HSE06 predicts that trigonal MgLaNi2Bi2 in P-3m1 has an electronic density of states near the Fermi level (within about 0.2 eV) of 0.344 states/eV per atom. PET-MAD-S 1.6 (machine-learned potential) predicts that Rb2GeH5F in I4mm (on the lattice of Rb2SiH5F) has an elastic stiffness constant C44 of 10.10 GPa, a Poisson's ratio (Voigt–Reuss–Hill average) of 0.302, a polycrystalline longitudinal sound velocity of 3.194 km s⁻¹, a S-wave velocity of the polycrystalline material of 1.702 km s⁻¹ and a Debye temperature from elastic constants of 227.7 K. EAM (force field) gives orthorhombic WCo5PtAl in Amm2 a lowest zone-centre optic mode frequency (negative when imaginary) of 73.61 cm⁻¹. HSE06 predicts that monoclinic Cs2H2Te in C2/c ((010)-plane biaxial strain: +1%) has an average volume per atom of 36 Å^3/atom.